Simulation summary

PBE0 predicts that an As_C center (next to 1 Si) in trigonal C2HfSi [P3m1, no. 156] (sublattice concentration 1/16) has a computed gap between filled and empty levels of 1.069 eV, a net spin moment of the cell of 1 μB and a largest spin moment on one atom of 0.142 μB.

PBE gives the (001) surface of SnS2 [Fd-3m] (5.3 Å film) a computed band gap of 1.13 eV. As measured, SnS2 (P-3m1) has a band gap of 2.28 eV (single crystal, p-type, halogen-free vapor transport, 5% excess sulfur).

LDA predicts that tetragonal BrClTi(100) surface [P4/nmm, no. 129] (d_slab = 6.9 Å) has a computed band gap of 0.24 eV.

PBE+D3 predicts that tetragonal BaTe3(100) surface [P-42_1m, no. 113] (d_slab = 15.8 Å) (remark: doubtful: it includes the strain energy of another functional's geometry) has a surface energy of 0.37 J/m2.

r²SCAN predicts that the (010) surface of AlGa5As6 [Cm] (12.2 Å film) (remark: doubtful: it includes the strain energy of another functional's geometry) has a surface energy of 0.71 J/m2.

PBE gives Cu substituting for Pt in Cs2PtC2 [P-3m1] (1 in 6) (remark: doubtful: the moment doesn't fit the electron count, so bands are partly filled on this k-mesh) a net spin moment of the cell of 0.778 μB and a largest spin moment on one atom of 0.217 μB.

PBEsol predicts that the (101) surface of ZrGeSb [P4/nmm] (6.9 Å film) has a mean distance to the nearest neighbour of 2.772 Å, a distance between the film's outermost nuclei of 5.831 Å and a shortest distance between two atoms of 2.591 Å.

LDA predicts that rhombohedral ordered Cd0.6Zn0.4S0.6Se0.4(11-20) surface [R3m, no. 160] (d_slab = 8.1 Å) has a computed band gap of 1.87 eV.